Q: What does r²SCAN ΔSCF on r²SCAN+rVV10 geometries give for a surface Mo atom (bonded to O, H and 10 Mo; 1.2 Å below the adsorbate-free surface's top heavy atom; one of 2 alike) beside reacted SiH3(NMe2) (split into C2H8NSi (on Mo and O) and H (on Mo)) on Mo(110)-(2×1) with 0.5 ML of O in threefold hollow sites (at a coverage of 0.89/nm²) (remark: its lab check passed, but had no case like this; other products may be lower)?
A: The Fermi-referenced Mo 3d5/2 XPS binding energy calibrated to a single measured peak is 228.03 eV, the binding energy offset of the molybdenum 3d5/2 photoemission peak from the substrate's own peak is 0.13 eV, the Mo 3d5/2 BE shift from the substrate line (initial-state part only) is 0.25 eV and the relaxation contribution to the Mo 3d5/2 chemical shift with respect to the substrate peak is -0.12 eV.